DFT results

When Mo_Si in 4H-SiC (P63mc) (4H polytype, charge -1, spin 3/2, on the quasi-cubic site of Si, about Cs symmetry, nucleus: Si with 4 C at 1.85 to 1.89 Å, 3.11 Å from the atom with the most spin, mean of 2 alike) is calculated with PBEsol on HSE06 geometries (remark: the isotropic part lacks core polarization), the isotropic HFCC of ²⁹Si is -27.7 MHz and the ²⁹Si anisotropic hyperfine parameter b (with A∥ = a + 2b) is -0.98 MHz. When the (Au_Si–Fe_i) defect complex in diamond cubic Si (charge 0, spin 3/2, about Cs symmetry, nucleus: Si with 3 Si at 2.34 to 2.39 Å, 1 Au at 2.47 Å and 1 Fe at 2.57 Å, 2.57 Å from the atom with the most spin, mean of 2 alike) is calculated with DD-PBE0 on HSE06 geometries (remark: the isotropic part lacks core polarization), the isotropic HFCC of ²⁹Si is 7.74 MHz and the ²⁹Si anisotropic hyperfine parameter b (with A∥ = a + 2b) is 2.72 MHz.